ZrS (P4/nmm), zirconium-site bismuth (Bi_Zr), on 1 of 16 sublattice sites
functional: r²SCAN
electronic density of states near the Fermi level (within about 0.4 eV): 0.550 states/eV per atom

Ir₅Ni (Pm)
functional: r²SCAN
electronic density of states near the Fermi level (within about 0.4 eV): 1.283 states/eV per atom

Hf₆RuIn₂ (P6̄2m), indium-site gallium (Ga_In), on 1 of 6 sublattice sites
functional: r²SCAN
electronic density of states near the Fermi level (within about 0.4 eV): 0.942 states/eV per atom

Nb6MoRu (I4/mmm)
functional: OFR2
electronic density of states near the Fermi level (within about 0.4 eV): 0.735 states/eV per atom

LaCu4P3 (P4/mmm), O substituting for P (4-fold site), 1 in 12
functional: r2SCAN+D4
electronic density of states near the Fermi level (within about 0.4 eV): 0.337 states/eV per atom

Pd3Se4 (R-3m), neutral Se vacancy (site 2 of 2), 28-atom cell
functional: rMS-RPBEl
electronic density of states near the Fermi level (within about 0.4 eV): 0.351 states/eV per atom

MnFePtNi (Imm2), Au substituting for Ni, 1 in 8
functional: PBEsol
electronic density of states near the Fermi level (within about 0.4 eV): 1.282 states/eV per atom
spin polarization near the Fermi level: -1.52 %
total spin moment ms of the cell: 1.799 μB
largest atomic spin magnetic moment: 2.974 μB

CaPdIn (P31m), Au substituting for Pd (next to 3 Ca and 6 In), 1 in 9
functional: optB88-vdW
electronic density of states near the Fermi level (within about 0.4 eV): 0.499 states/eV per atom

ZrRu₂Si₂ (I4/mmm)
functional: HISS
electronic density of states near the Fermi level (within about 0.4 eV): 0.236 states/eV per atom
VRH shear modulus G: 108.5 GPa
modulus of elasticity (Hill average): 279.9 GPa
elastic stiffness c11: 369.5 GPa
elastic stiffness c12: 160.4 GPa
elastic stiffness c13: 142.0 GPa

Cd2SnGeAs4 (I-42m), neutral Cd-on-Sn antisite, 32-atom cell
functional: r²SCAN
electronic density of states near the Fermi level (within about 0.4 eV): 0.294 states/eV per atom

MoNi₇ (Fm3̄m)
functional: HSE06
electronic density of states near the Fermi level (within about 0.4 eV): 0.466 states/eV per atom
spin polarization near the Fermi level: 47.28 %
largest atomic spin magnetic moment: 1.221 μB

rock-salt HfC (Fm-3m), Ir substituting for Hf, 1 in 16
functional: MS-PBEl
electronic density of states near the Fermi level (within about 0.4 eV): 0.242 states/eV per atom

CaCuSn (Pnma), neutral native calcium interstitial (Caᵢ), cell size N_atoms = 24
functional: PBEsol
electronic density of states near the Fermi level (within about 0.4 eV): 0.438 states/eV per atom

Sn6GaGe8C3 (P1), middle pair
functional: LDA
electronic density of states near the Fermi level (within about 0.4 eV): 0.125 states/eV per atom

TiNbGa₆ (P4/mmm), neutral antisite titanium on the gallium sublattice (Ti_Ga) (next to 8 Ga and 4 Ti), cell size N_atoms = 32
functional: HSE06
electronic density of states near the Fermi level (within about 0.4 eV): 0.227 states/eV per atom

Ti₃ZrO (Pm3̄m)
functional: LDA
electronic density of states near the Fermi level (within about 0.4 eV): 0.976 states/eV per atom

TiPd₃Zn₂ (P4/mmm)
functional: r2SCAN+rVV10
electronic density of states near the Fermi level (within about 0.4 eV): 0.429 states/eV per atom
spin polarization near the Fermi level: 18.62 %
largest atomic spin magnetic moment: 0.669 μB

Hf₅ZrVN₇ (R3m)
functional: LDA
remark: not the ground state; doubtful
electronic density of states near the Fermi level (within about 0.4 eV): 0.408 states/eV per atom

LaPt₄Ni (P3̄1m), platinum-site iridium (Ir_Pt) (6-fold site), on 1 of 24 sublattice sites
functional: PBEsol
electronic density of states near the Fermi level (within about 0.4 eV): 0.765 states/eV per atom

Bi₄SeS (P3̄m1), selenium-site tellurium (Te_Se), on 1 of 6 sublattice sites
functional: HSE06
electronic density of states near the Fermi level (within about 0.4 eV): 0.393 states/eV per atom

Fr₂CuF₆ (Fm3̄m), fluorine-site oxygen (O_F), on 1 of 24 sublattice sites
functional: PBEsol
remark: doubtful: the cells may differ in a second way, such as a distortion that only some of them made, so their differences needn't come from the stated change
electronic density of states near the Fermi level (within about 0.4 eV): 0.371 states/eV per atom

PtZn₂Al (P6₃/mmc), aluminum-site silicon (Si_Al), on 1 of 8 sublattice sites
functional: GAM
electronic density of states near the Fermi level (within about 0.4 eV): 0.210 states/eV per atom

La3Ru (Pnma), Fe substituting for Ru, 1 in 8
functional: HSE06
electronic density of states near the Fermi level (within about 0.4 eV): 0.847 states/eV per atom

BaMn₃O₆ (C2/m), oxygen-site carbon (C_O) (site 6 of 7), on 1 of 24 sublattice sites
functional: PBEsol
remark: not the ground state
electronic density of states near the Fermi level (within about 0.4 eV): 0.342 states/eV per atom
spin polarization near the Fermi level: -9.48 %
total spin moment ms of the cell: 39.71 μB
largest atomic spin magnetic moment: 3.058 μB

Pt3Au2 (P-3m1), neutral Au vacancy, 35-atom cell
functional: OFR2
electronic density of states near the Fermi level (within about 0.4 eV): 0.988 states/eV per atom

V₂GaC MAX phase
functional: HSEsol
electronic density of states near the Fermi level (within about 0.4 eV): 0.393 states/eV per atom

Fe₄CoNi₇ (P1̄), neutral antisite iron on the nickel sublattice (Fe_Ni) (site 4 of 4), cell size N_atoms = 24
functional: r²SCAN
electronic density of states near the Fermi level (within about 0.4 eV): 0.719 states/eV per atom
spin polarization near the Fermi level: -62.37 %
total spin moment ms of the cell: 38.91 μB
largest atomic spin magnetic moment: 3.050 μB

double perovskite Cs₂NaYbCl₆
functional: LDA
electronic density of states near the Fermi level (within about 0.4 eV): 1.772 states/eV per atom

Y₃Pd₈Au (Cm)
functional: AM05
electronic density of states near the Fermi level (within about 0.4 eV): 0.513 states/eV per atom

LaCu2GeSi (I4mm)
functional: optPBE-vdW
electronic density of states near the Fermi level (within about 0.4 eV): 0.290 states/eV per atom

Zr6C3N2 (C2/m), neutral N vacancy, 33-atom cell
functional: vdW-DF-cx
electronic density of states near the Fermi level (within about 0.4 eV): 0.315 states/eV per atom

Ni₃CuAl₆ (P3m1), copper-site zinc (Zn_Cu), on 1 of 4 sublattice sites
functional: HSE06
electronic density of states near the Fermi level (within about 0.4 eV): 0.172 states/eV per atom